| compound | system | functional | remark | solute segregation energy, referenced to a substitutional site in bulk Ir (negative values favour segregation) [eV] |
|---|---|---|---|---|
| titanium at the Σ5 (210)[001] symmetric tilt grain boundary in fcc iridium | substitutional at an Ir site 1.9 Å from the GB plane, one solute per 0.83 nm² | r2SCAN | this method missed its lab check | 0.06 |